Mg2ZrTiO6 [#14] by r2SCAN (remark: doubtful: the cell and its end members may not have kept one structure) -> alloy formation enthalpy from the Pnma parent compounds MgTiO3 and MgZrO3 13.81 meV atom⁻¹
(110) MnCo2Ga3 surface [#123], thickness t = 7.8 Å by HSE06 -> net magnetization 1.12 μB/atom
Rh8Pt [I4/mmm], (110) surface, 11.4 Å film by SevenNet-0 (machine-learned potential) -> surface energy 1.94 J m⁻²
TlCuSe [#129], neutral fluorine interstitial, cell size N_atoms = 24 by LDA (VWN) -> calculated energy gap between occupied and unoccupied states 0.000 eV